Task: estimate the RPBE on r2SCAN+rVV10 geometries result for one Cr atom on free-standing pristine monolayer 1T-HfS2 (remark: not checked against measurements; may not be converged; assumes that the spin changes freely).
Answer: E$_b$ for penetration through the sheet, from the landing site 2.85 eV

Q: What does r2SCAN-D4/SMD//B3LYP-D4 give for the aqueous cleavage of the Si-O bond of SiF3-OSiH3 (a cluster model of SiO2) by two HF (3 further explicit waters, etchant at 1 mol/L, its parts already together, associative path) (remark: this method missed its lab check)?
A: The Gibbs free energy of the reactant complex relative to the separated reactants at 25 °C is 18.5 kJ/mol, the Gibbs free energy of the first transition state (Si-F bond formation and H transfer) relative to the separated reactants at 25 °C is 22.1 kJ/mol, the free-energy difference at 25 °C (first intermediate, an adduct, minus separated reactants) is 4.1 kJ/mol, the ΔG(TS2) vs. separated reactants (Si–F formation, 2 H transfers, 25 °C) is 21.1 kJ/mol, the free energy of intermediate 2 (an adduct) with respect to the isolated reactants at 25 °C is -11.5 kJ/mol and the ΔG(TS3, Si–O cleavage + H transfer) vs. separated reactants at 25 °C is 5.4 kJ/mol.

Q: What does LAK on r2SCAN geometries give for an O atom (neighbours Ga at 1.83 Å (which has 3 O), Zn at 1.99 Å (4 O), Zn at 2.17 Å (5 O), Zn at 2.29 Å (5 O); 2.86 Å from the defect) at an O vacancy (charge +1; the missing O was bonded to 1 Ga and 3 Zn; nearest metals Ga at 1.5 Å, Zn at 1.9 Å, Zn at 2.2 Å, Zn at 2.3 Å and Zn at 3.4 Å) in amorphous Ga-Zn mixed oxide with a molar Ga-to-Zn ratio of 1:5 (remark: a learned potential made the glass; this form is never the stable one in HSE06)?
A: The s-projected atomic spin population (PAW sphere) is 0.004 electrons and the atomic p spin population (PAW sphere) is 0.071 electrons.

Q: What does ωB97M-V//r2SCAN+rVV10 give for the reaction N-H* + SiH3Me → N-SiH2Me* + H2 (SiH3Me = methylsilane) on amorphous Si$_2$N$_2$O surface terminated with 1.7 NH$_2$, 3.4 OH and 3.4 NH groups per nm² (slab cell with a surface area of 1.18 nm²) (remark: r2SCAN+rVV10 missed its lab check on barriers; its edge-sharing tetrahedra may be unusually reactive; one patch of a glass that a learned potential made; the slab has a lower form)?
A: The energy barrier with respect to the adsorbed state is 1.64 eV and the transition-state energy relative to the separated reactants is 1.20 eV.

Q: What does r2SCAN meta-GGA give for the γ-line for a rigid shift of 1/6[11$\bar{2}$] on the (111) plane of Ir$_3$Ta (No. 221) (interplanar spacing 2.25 Å at the slip plane) (remark: not checked against measurements)?
A: The γ$_{usf}$ with in-plane atomic positions held fixed and relaxation along the plane normal is 1019 mJ/m², the fractional slip displacement at the energy maximum, relaxed only along the plane normal is 0.64, the peak restoring shear stress from the GSFE curve, normal-only relaxation is 15.94 GPa and the GSFE at full slip (normal relaxation only) is 986 mJ/m².

Q: What does r2SCAN meta-GGA give for As$_\text{i}$ migration in cubic yttria (path: the lowest for long-range travel, charge -1) (remark: a rival form or path lies close; not checked against measurements)?
A: The migration volume (positive if pressure raises the barrier) is -0.9 Å3, the minimum ∂E$_m$/∂ε$_{biax}$ over orientations, (001) plane, tensile strain positive is -112 meV/%, the maximum ∂E$_m$/∂ε$_{biax}$ over orientations, (001) plane, tensile strain positive is 74 meV/%, the lowest (signed) strain coefficient of the migration energy among orientations, under uniaxial tension along [110] is -91 meV/% and the upper limit over orientations of the slope of hopping barrier versus tensile strain, uniaxial loading along [110] is 85 meV/%.

Task: estimate the r2SCAN+rVV10 result for the reaction O-H* + Hf(NMe2)4 → O-Hf(NMe2)3* + HNMe2 (Hf(NMe2)4 = tetrakis(dimethylamido)hafnium) at a full inhibitor layer of 2,2,6,6-tetramethyl-3,5-heptanedione (enol) (bound by Hthd + OH* → C11H19O2* + H2O; 1.7 per nm²) on amorphous HfO2 with 6.7 OH per nm² (1.19 nm² cell) (remark: a surface atom is drawn up, over an unknown barrier; an unconfirmed saddle; one patch of a glass that a learned potential made).
Answer: Bader net atomic charge of the reacting O at the saddle point -1.33 e, Bader net atomic charge of the reacting H at the saddle point 0.56 e, Bader net atomic charge of the reacting Hf at the saddle point 2.49 e and Bader net atomic charge of the reacting N at the saddle point -1.25 e

Q: What does RPBE give for MeNH2 adsorbed on bare Mo(110) (associative (non-dissociative) adsorption at 0.89 nm⁻²)?
A: The minimum N-Mo distance between adsorbate N and surface Mo is 2.37 Å.

Task: estimate the r2SCAN+rVV10 result for polar orthorhombic (Pca21) Hf0.5Zr0.5O2 with Sn on 6.25% of the cation sites and uncompensated vacancies on 1.56% of the O sites (stress-free, one quasi-random Hf15Zr15Sn2O63 cell, single domain, axis 1 the long one and 3 along the polarization as counted from fluorite).
Answer: clamped-ion term e33^(0) 0.64 C/m², piezoelectric tensor component e33, internal-displacement contribution -2.15 C/m² and C33 at fixed internal atomic coordinates 428 GPa

Q: What does r2SCAN meta-GGA give for an O atom (bonded to 1 In, 1 Ga and 1 Zn; 3.07 Å from the defect) at an O vacancy holding one H (charge +1; as H on metal; the missing O was bonded to 1 In and 2 Ga; nearest metals Ga at 1.8 Å, In at 2.0 Å, Ga at 2.7 Å, Zn at 3.2 Å and In at 3.3 Å) in amorphous InGaZnO_x (In/Ga/Zn molar ratio 2/1/1) (remark: not checked against measurements; a learned potential made the glass; without the cell's charged background, about 0.2 eV higher per unit of positive charge; with the core hole its sign may differ)?
A: The initial-state O 1s core-level shift (CLS) from the mean O binding energy in the defect-free film is 0.04 eV and the O 1s binding energy shift without final-state effects, relative to the same atom in the absence of the defect is -0.09 eV.

Q: What does r2SCAN-D4//ωB97X-D3(BJ) give for the gas-phase dissociation Si(nPr)Cl3 → SiCl3 + nPr (remark: not checked against measurements)?
A: The BDE(0 K) is 3.53 eV.

Q: What does RPBE on r2SCAN+rVV10 geometries give for single Cs atom on freestanding 1H-MoS$_2$ monolayer with an S divacancy formed by removing the top and bottom S atoms of one column (remark: not checked against measurements; assumes that the spin changes freely)?
A: The E$_b$ for penetration through the sheet, from the landing site is 9.40 eV.